First-principles data

Within r2SCAN with the RPA's correction, a neutral vacant O site in rhombohedral Cs$_{2}$O$_{6}$P$_{2}$Sr [R-3m] is found to have a RPA-corrected oxygen vacancy formation energy of 5.16 eV.

A neutral vacant O site in rhombohedral BiLuO$_{2}$ [R-3m] was studied in the RPA on a vacancy (on r2SCAN's orbitals, as a correction to PBEsol), where its RPA-corrected oxygen vacancy formation energy equals 4.64 eV.

A neutral vacant O site in monoclinic Ca$_{2}$O$_{8}$TeW [P2] was studied in r2SCAN with the RPA's correction, where its RPA-corrected oxygen vacancy formation energy equals 2.32 eV.

Within r2SCAN with the RPA's correction, a neutral vacant O site in monoclinic Na$_{3}$Ni$_{2}$O$_{6}$ [C2/m] is found to have a RPA-corrected oxygen vacancy formation energy of 0.96 eV.